A Hf atom (in C6H18HfN3; bonded to 3 N, and to O and 2 Ru of the surface) of the adsorbed product of the step Hf(NMe2)4 → Hf(NMe2)3* + NMe2* on Ru(0001)-(2×2) with 0.25 ML of O in hcp sites (0.99 nm⁻² coverage) was studied in RPBE ΔSCF on r²SCAN+rVV10 geometries (remark: not checked against measurements; the product may have lower forms; less sure for a transition metal in a compound), where its core-level Hf 4f7/2 binding-energy shift (relative to Hf bonded to 4 N in gaseous Hf(NMe2)4, after adding the adsorbate-free surface's work function) equals 0.01 eV.
the dissociation of C$_3$H$_7$NO$_3$ into H⁺ and C$_3$H$_6$NO$_3$⁻ in aqueous solution (ligand, in any protonation state: L-serinate) was studied in DLPNO-CCSD(T)/CBS//B3LYP-D4 plus ωB97M-V/SMD solvation with no outer waters and a literature proton hydration energy (remark: the same calculation in ωB97M-V/SMD missed its lab check; the method's mean absolute error on like measurements is 3.2 log units), where its ionisation constant pKa at 25 °C equals 11.3.
a N3≡Si• dangling bond near the Si$_3$N$_4$/GaN polar-face interfaces (5.1 Å into the amorphous Si3N4 from interface 2, the N face, (000-1), of GaN against Si3N4, total charge 0, reaction: Si-H + HF → Si-F + H2) was studied in r²SCAN (remark: one path at one site in one model; not checked against measurements), where its relative energy of the initial configuration (zero: neutral passivated defect alone + gaseous HF) equals 0.02 eV, its E(TS) w.r.t. isolated passivated site (q = 0) + gas-phase HF equals 1.71 eV, its E$_{final}$ − [E(isolated neutral passivated site) + E(HF, gas)] equals 1.02 eV and its reaction energy at infinite separation of reactants and products equals -1.32 eV.
Within r²SCAN, an In atom (neighbours O at 2.02, 2.07, 2.09, 2.25, 2.31 and 2.52 Å; nearest metal Ga at 3.00 Å; 4.8 Å from the defect) at an O vacancy holding one H (charge 0; as H on metal; the missing O was bonded to 1 In, 1 Ga and 2 Zn; nearest metals Ga at 1.9 Å, Zn at 2.4 Å, Zn at 2.5 Å, In at 2.9 Å and Ga at 3.4 Å) in amorphous InGaZnO4 (cooled at 270 K/ps) (remark: a learned potential made the glass; this form is never the stable one in HSE06) is found to have a s contribution to the local spin moment in the PAW sphere of -0.001 electrons, a n$_p$↑ − n$_p$↓ within the atomic PAW sphere of -0.002 electrons and a d-orbital spin population in the atom's PAW sphere of 0.000 electrons.
Within RPBE + defect scattering theory, the point defect Al$_{i}$ in AlCu [C2/m] (β = 125° cell, defect forces one Cu out of its lattice position) (remark: not checked against measurements; less reliable, as a host atom has left its site) is found to have a direction-averaged residual resistivity per atomic percent in the dilute limit of 6.57 μΩ cm per at.%.
Within PBE0-D3(BJ), the gas-phase reaction Mg(OtBu)2 → Mg(OtBu) + OtBu (remark: not checked against measurements) is found to have a bond dissociation energy at 298 K (as an enthalpy) of 370.9 kJ/mol and a molar reaction entropy Δ_rS_m at 298 K and 1 bar of 165 J/(mol K).
Within PBEsol on HSE06 geometries, the Fe$_{i}$–Ga$_{Si}$ complex in diamond cubic Si (charge 0, spin 3/2, about C3v symmetry, nucleus: Si with 3 Si at 2.35 to 2.39 Å, 1 Ga at 2.44 Å and 1 Fe at 2.69 Å, 2.69 Å from the atom with the most spin, mean of 3 alike) (remark: the isotropic part lacks core polarization) is found to have an isotropic part of the ²⁹Si hyperfine tensor of -9.44 MHz and an axial spin-dipolar term b of the ²⁹Si A-tensor (A∥ = a$_{iso}$ + 2b) of -1.77 MHz.
Within RPBE//rev-vdW-DF2, N$_2$ on F-precovered Mo(110) (10.7 F/nm²) (slab area 1.12 × 10⁻¹⁴ cm² per cell) (remark: the same calculation in rev-vdW-DF2 missed its lab check on clean surfaces; the layer rearranges into a higher form than its reference, and a lower one may exist; the layer has a lower arrangement that the search missed) is found to have an adsorption energy ΔE$_{ads}$ (exothermic negative) of -0.22 eV and a change in adsorption energy relative to the clean surface (positive = weaker binding) of 0.55 eV.
Within ωB97M-V//r²SCAN+rVV10, the reaction Ru(C5H5)* + H2 → RuH* + CpH on amorphous Si3N4 with 4.3 NH2 and 4.3 NH per nm², carrying the product of N-H* + RuCp2 → N-Ru(C5H5)* + CpH (1.16 nm² cell) (remark: not checked against measurements; from a constrained structure, not a true saddle; its edge-sharing tetrahedra may be unusually reactive; one patch of a glass that a learned potential made; the reference surface relaxed to a lower form; the slab has a lower form; the surface rearranged as it relaxed) is found to have a transition-state energy relative to the adsorbed state of 0.94 eV and an apparent activation energy relative to the separated reactants of 0.83 eV.
Ge–H bond cleavage in GeF$_3$-H by HF in aqueous solution (3 added explicit waters, c(etchant) = 1 mol/L, along the associative path) was studied in PBE0-D3(BJ)/SMD//B3LYP-D4 (remark: this method missed its lab check; the change with temperature is unreliable; ωB97M-V's barriers for Ge and SiGe are far above those from measured etch rates), where its log10 of the Eyring rate constant per bond (s⁻¹) at 80 °C and 1 M etchant equals -1.3.
Within ωB97X-V, the transition state of the gas-phase silylation MoOCl4 + SiHCl3 → MoO(SiCl3)Cl3 + HCl (singlet path) is found to have a modulus of the imaginary frequency ω‡ of 892 1/cm, a Mo–H bond length (additional bond between the reactants) of 1.98 Å, a bond order (Mayer) of the additional Mo···H bonding interaction between the reactants of 0.22 and a Hirshfeld charge of the first reactant fragment of -0.05 e.
an adlayer of Al(CH3) on Al-terminated θ-CuAl2(001) (1.46 nm² cell) was studied in rev-vdW-DF2 (remark: the surface itself rearranges), where its Φ(θ = 5.5 nm⁻²) equals 4.52 eV, its mean net charge per adsorbate from Bader analysis, coverage 5.5 per nm² equals 0.07 e, its Φ(θ = 6.8 nm⁻²) equals 4.48 eV, its mean net charge per adsorbate from Bader analysis, coverage 6.8 per nm² equals 0.07 e, its Φ(θ = 8.2 nm⁻²) equals 4.41 eV and its mean net charge per adsorbate from Bader analysis, coverage 8.2 per nm² equals 0.05 e.